Computed values

compound & case & functional & remark & E$_b$ = E$_{slab}$ + E$_{atom}$ − E$_{slab}$+atom [eV] \\
\hline
a single Zn adatom on Ti(0001) & unreacted with the surface & RPBE & the same calculation in r2SCAN+rVV10 missed its lab check; the slab's magnetism may be an artefact & 1.19 \\
lone Mg adatom on W-terminated WC(0001) with nothing else adsorbed & unreacted adsorbed state & r2SCAN+rVV10 & this method missed its lab check & 1.98 \\
isolated Mn adatom on the bare GaAs(110) surface & unreacted adsorbed state & r2SCAN+rVV10 & this method missed its lab check & 2.33 \\
isolated In adatom on the bare NiAl(110) surface & unreacted adsorbed state & r2SCAN+rVV10 & this method missed its lab check & 2.85 \\